Computed values

r²SCAN+rVV10 predicts that the reaction Ru(tmm)(CO)3 → Ru(tmm)(CO)2* + CO (Ru(tmm)(CO)3 = tricarbonyl(trimethylenemethane)ruthenium) at a full inhibitor layer of butyltrihydroxysilane (bound by Si(nBu)(OH)3 → SiC4H11O3* + H*; 2.8 per nm²) on methylated amorphous SiO2 (a model of SiOCH), with 2.8 Si-CH3 and 1.4 OH per nm² (1.45 nm² cell) (remark: a surface atom is drawn up, over an unknown barrier; an unconfirmed saddle; one patch of a glass that a learned potential made; the slab may have a lower form) has a q_B(reacting O, TS) from Bader charge analysis of -1.68 e, a q_B(reacting Ru, TS) from Bader charge analysis of 0.83 e and a q_B(reacting C, TS) from Bader charge analysis of 1.18 e.